tetragonal GeO8Zr3 (I-42m), wavelength: 589 / HSE06 / refractive index at 589 nm on HSE06's bands: 2.08 / birefringence at 589 nm on HSE06's bands: 0.067
monoclinic Mo2O8Zr (C2/m), wavelength: 589 / HSE06 / refractive index at 589 nm on HSE06's bands: 2.02 / birefringence at 589 nm on HSE06's bands: 0.061
Mg2GeS4 (Pnma), wavelength: 589 / HSE06 / refractive index at 589 nm on HSE06's bands: 2.30 / birefringence at 589 nm on HSE06's bands: 0.115